## SnGeSi10 (space group P3m1), Ge_Si^{0} (site 5 of 10), 48-atom supercell, referenced to the pure elements
GAM results
remark: doubtful: it includes the strain energy of another functional's geometry
formation energy: 0.06 eV

## LiTl2FeF6 (space group Fm-3m), F_i^{0}, 30-atom supercell, referenced to the pure elements
PBEsol results
formation energy: 0.06 eV

## CrMn2Pt (space group P4/mmm), neutral Pt vacancy, 32-atom cell, from the pure elements
r2SCAN results
remark: doubtful: the cell may not be fully relaxed
formation energy: 3.09 eV

## Sc6Se5S (space group C2/m), S_i^{0}, 36-atom supercell, referenced to the pure elements
MACE-MPA-0 (machine-learned potential) results
formation energy: 1.64 eV

## La2Pt4Ga3Al (space group P-4m2), Pt_La^{0}, 30-atom supercell, referenced to the pure elements
HSE06 results
remark: doubtful: it includes the strain energy of another functional's geometry
formation energy: 3.19 eV

## Mg2RhAu (space group Fm-3m), Rh_Mg^{0}, 32-atom supercell, referenced to the pure elements
r2SCAN results
formation energy: 1.80 eV

## Ti4N (space group Cmmm), N_i^{0}, supercell size: 30 atoms, chemical potential limit: Ti-rich
HSE06 results
remark: doubtful: it includes the strain energy of another functional's geometry
formation energy: 0.06 eV

## InGa3Al3Sb7 (space group Imm2), neutral Al-on-Ga antisite (site 3 of 3), 28-atom cell, from the pure elements
r2SCAN+D3(BJ) results
formation energy: -0.05 eV

## CaMgIn (space group P31m), Ar_i^{0}, 27-atom supercell, referenced to the pure elements
BEEF-vdW results
remark: doubtful: it includes the strain energy of another functional's geometry
formation energy: 3.84 eV

## HfPdZn4 (space group P6/mmm), B_i^{0}, 36-atom supercell, referenced to the pure elements
PBEsol results
formation energy: 1.10 eV

## Ni5InTe (space group P4/mmm), neutral Ni vacancy (12-fold site), 28-atom cell, from the pure elements
PBEsol results
formation energy: 0.68 eV

## TaWMo2S8 (space group Pm), neutral S vacancy (site 5 of 8), 24-atom cell, from the pure elements
PET-OMAD-S (machine-learned potential) results
remark: doubtful: it includes the strain energy of another functional's geometry
formation energy: 3.30 eV

## La2ScPt4Ga3 (space group P-4m2), C_i^{0}, 30-atom supercell, referenced to the pure elements
r2SCAN+SOC results
remark: doubtful: it includes the strain energy of another functional's geometry
formation energy: 1.19 eV

## LaRhZn11 (space group P-1), H_i^{0}, 26-atom supercell, referenced to the pure elements
HSE06 results
remark: doubtful: it includes the strain energy of another functional's geometry
formation energy: 0.25 eV

## Ga3BN3P (space group P3m1), neutral P vacancy, 32-atom cell, from the pure elements
r2SCAN results
formation energy: 3.73 eV

## La2Pt3AgGe4 (space group P-4m2), Ge_Pt^{0} (5-fold site), 30-atom supercell, referenced to the pure elements
PBEsol results
formation energy: 1.44 eV

## SrAl6HfO12 (space group C2), V_Al^{0} (site 4 of 4), 40-atom supercell, referenced to the pure elements
r2SCAN results
formation energy: 10.70 eV

## Ta2AgAl3 (space group P63/mmc), Al_Ag^{0}, 36-atom supercell, referenced to the pure elements
HSE06 results
remark: doubtful: it includes the strain energy of another functional's geometry
formation energy: -0.15 eV

## ScHf3Al8 (space group P3m1), V_Hf^{0} (next to 12 Al, 1 Hf and 3 Sc), 36-atom supercell, referenced to the pure elements
PBEsol results
formation energy: 2.44 eV

## Ga4Al4P7As (space group R3m), V_Ga^{0} (site 1 of 4), 48-atom supercell, referenced to the pure elements
r2SCAN results
formation energy: 4.85 eV

## Y3Pd12Bi (space group P4/mmm), neutral Pd vacancy (site 5 of 5), 32-atom cell, from the pure elements
r2SCAN results
formation energy: 1.21 eV

## KCuS (space group P63/mmc), Cu_S^{0}, 24-atom supercell, referenced to the pure elements
HSE06 results
remark: doubtful: it includes the strain energy of another functional's geometry
formation energy: 4.72 eV

## Sc4Cu2ZnAl (space group R-3m), neutral Zn-on-Cu antisite, 32-atom cell, from the pure elements
PBEsol results
formation energy: -0.32 eV

## Ti5Pt3 (space group P63/mcm), Pt_Ti^{0} (15-fold site), supercell size: 32 atoms, chemical potential limit: Ti-rich
PBEsol results
formation energy: 2.05 eV